DFT results

We ran r²SCAN on a sheet of orthorhombic AlGaS3 (space group No. 36) (2 ML) and found that its hole effective mass (harmonic mean over directions) is 1.781 m_0. When a neutral Te monovacancy in a sheet of TeAsCl (36-atom simulation cell) is calculated with GGA-PBEsol, the thickness t measured between outermost atomic centres is 3.269 Å, the mean outward relaxation of the nearest neighbours around the defect is -0.151 Å and the largest displacement magnitude among host-lattice atoms is 0.479 Å. When alpha-FeBiO3 is calculated with r²SCAN0, the theoretical largest energy gap near the Fermi level is 4.676 eV, the theoretical energy gap between occupied and unoccupied states is 4.676 eV and the maximum site-projected spin moment is 4.156 μB. In the lab, it shows an ordered moment of 3.7 μB (perovskite, for Fe, neutron diffraction). When tetragonal V3Ti(100) (space group No. 129) (8.9 Å slab) is calculated with HSE03, the electronic DOS in a window of about ±0.2 eV centered on the Fermi energy is 0.947 states/eV per atom. We ran GGA-PBEsol on a neutral Cl monovacancy in tetragonal NbCs2ClI5 (space group No. 107) (36-atom supercell, referenced to the pure elements) and found that its ΔE_f is 2.61 eV. When rock-salt ThN (space group No. 225) is calculated with r²SCAN, the theoretical electronic band gap is 0.00 eV. We ran SCAN+rVV10 on cubic AlY3 (space group No. 221) (remark: doubtful: it includes the strain energy of another functional's geometry) and found that its ΔH_f is -0.20 eV per atom. When monoclinic Mn2V6Ti(100) (space group No. 12) (13.2 Å slab) is calculated with r²SCAN, the surface energy per unit area is 3.33 J/m^2. We ran HSE on a Sc substitutional on W in monoclinic WAs2 (space group No. 12) (substitution level 1/12) and found that its substitution energy E_sub is -2.23 eV. We ran HSE03 on Fe substituting for Pd in a sheet of PdGeS3 (1 in 4) and found that its theoretical energy gap between occupied and unoccupied states is 1.120 eV. We ran r²SCAN on a neutral Sn monovacancy (next to 4 Ge) in monoclinic Sn4Ge3Si3 (space group No. 8) (30-atom supercell, referenced to the pure elements) and found that its ΔE_f is 0.35 eV. When a W substitutional on vanadium in orthorhombic VNiO4 (space group No. 74) (substitution level 1/6) is calculated with M08-HX (remark: doubtful), the theoretical largest energy gap near the Fermi level is 2.171 eV and the theoretical energy gap between occupied and unoccupied states is 2.171 eV. We ran PET-OMAD-S (machine-learned potential) on cubic RhLiK2H6 (space group No. 225) and found that its ΔH_f is -0.37 eV per atom. We ran HSEsol on a (11-20) film of La4N2O (approximately 9 Å thick, indexed in the ordered unit cell, with Gd on the outermost La sites) (remark: doubtful: this k-mesh is coarse for a metal) and found that its WF is 2.60 eV. We ran mBEEF on a Mo substitutional on Ge in argutite (GeO2) (substitution level 1/8) (remark: doubtful: it includes the strain energy of another functional's geometry) and found that its substitution energy E_sub is 0.12 eV. When monoclinic Al2Ga5In3P6As4 (space group No. 5) is calculated with optB88-vdW (remark: doubtful: it includes the strain energy of another functional's geometry), the excess enthalpy over a mechanical mixture of I-4m2 In4AlP3As2 and I-4m2 Ga4AlP3As2 is 13.42 meV atom⁻¹. We ran MACE-MPA-0 (machine-learned potential) on tetragonal SnInZn8Cu10 (space group No. 139) (remark: doubtful: the cell and its end members may not have kept one structure) and found that its excess enthalpy over a mechanical mixture of P4/mmm Cu5Zn4In and P4/mmm Cu5Zn4Sn is 0.143 meV atom⁻¹. When rock-salt InP is calculated with SCAN+rVV10, the electronic DOS in a window of about ±0.4 eV centered on the Fermi energy is 0.478 states/eV per atom. When a neutral La monovacancy (9-fold site) in tetragonal La8Ge5Sb (space group No. 82) (28-atom supercell, referenced to the pure elements) is calculated with PET-OMAD-S (machine-learned potential), the ΔE_f is 2.16 eV. When Ge substituting for Si in CaNi3Si2 (space group P6/mmm) (1 in 12) is calculated with AM05 (remark: doubtful: it includes the strain energy of another functional's geometry), the substitution energy E_sub is 0.53 eV. When a Ga substitutional on Bi in orthorhombic TaBiO4 (space group No. 30) (substitution level 1/4) is calculated with r²SCAN, the substitution energy E_sub is -0.83 eV. We ran r²SCAN on a sheet of orthorhombic HgNO3I (space group No. 62) (2 ML) and found that its hole effective mass (harmonic mean over directions) is 3.777 m_0. When orthorhombic CoZr2Sc(100) (space group No. 62) (6.2 Å slab) is calculated with HSE, the electronic DOS in a window of about ±0.2 eV centered on the Fermi energy is 0.725 states/eV per atom. We ran vdW-DF-C09 on orthorhombic W2VGeSi5(010) (space group No. 42) (20.4 Å slab) and found that its electronic DOS in a window of about ±0.2 eV centered on the Fermi energy is 0.453 states/eV per atom.